Crystal & System & Method & Ba–O(carboxyl) distance [Å] & Shortest Ba–O(aqua) bond length [Å] & Longest Ba–OH2 bond length [Å] \\
\hline
[Ba(C$_{2}$H$_{4}$NO$_{2}$)(H$_{2}$O)$_{8}$]+ in aqueous media & capped square antiprismatic, singlet, ligand bound by 1 carboxyl O; ligand, in any protonation state: glycinate & B3LYP-D4/C-PCM with no outer waters & 2.796 & 2.819 & 2.929 \\